First-principles data

Within HSE, PtPbF6 in R-3m, No. 166 is found to have a theoretical lowest direct bandgap of 4.34 eV, a theoretical SOC-corrected band gap of 3.60 eV and a theoretical Eg^dir (with SOC) of 3.87 eV.